Computed values

When KLiBe2F6 (space group P1) is calculated with r²SCAN+rVV10, the lowest zone-centre optical mode frequency is 55 cm⁻¹ and the top of the phonon spectrum at Γ with the LO–TO correction applied is 1023 cm⁻¹.

When ZnRb2O2 (space group Cmcm) (gap: HSE06, wavelength: 589, thickness: 500) is calculated with r²SCAN, the calculated Kane energy at the minimum direct band gap is 0.69 eV.

When ZnYAsO (space group P4/nmm) is calculated with r²SCAN, the shear modulus of elasticity is 39 GPa and the Young's modulus is 101 GPa.

When SnPtPa (space group F-43m) is calculated with GGA-PBEsol, the V/N is 24.0 Å³ per atom.

We ran r²SCAN+rVV10 on Li2SbTe9 (space group P-3m1) and found that its formation energy is -0.28 eV per atom.

When Li2CN2 (space group R-3m) is calculated with r²SCAN, the crystallographic density Dx is 1.70 g/cc, the decomposition energy (negative if stable) is 8 meV atom⁻¹ and the cohesive energy Ec is 4.83 eV per atom. Measurements on Li2CN2 (tetragonal, I4/mmm) find a density of 1.51 g/cm³.

We ran r²SCAN+rVV10 on trigonal antimony triiodide (remark: without LO-TO splitting) and found that its highest Γ-point phonon frequency is 165 cm⁻¹. Measurements on SbI3 (R-3) find a highest zone-centre phonon of 177 cm⁻¹ (powder, Au mode, dispersed in Nujol, infrared absorption).

When perovskite MoNaO3 is calculated with r²SCAN+rVV10, the crystallographic density Dx is 4.83 g/cc, the decomposition energy (negative if stable) is 6 meV atom⁻¹, the cohesive energy Ec is 5.36 eV per atom and the density of states at the Fermi energy is 0.21 per eV per atom.